First-principles data

SrNi2Ga2, (101) film, about 12 Å thick (on the ordered crystal's own axes), with Al for the outermost Ga by HISS+SOC → calculated E_g 0.00 eV